formula & symmetry & case & functional & remark & isotropic ¹⁴N hfcc [MHz] & ¹⁴N anisotropic hyperfine constant b (A∥ = a + 2b) [MHz] \\
\hline
beta-silicon nitride & P6$_{3}$/m & P$_{\mathrm{Si}}$-B$_{\mathrm{Si}}$, charge -1, spin 1/2, about C1 symmetry, nucleus: N with 1 P at 1.72 Å and 2 Si at 1.74 to 1.75 Å, 1.72 Å from the atom with the most spin & r²SCAN on HSE06 geometries & this charge is never the stable one; in a test radical the isotropic part was over 25% off the all-electron value & 28.2 & 3.18 \\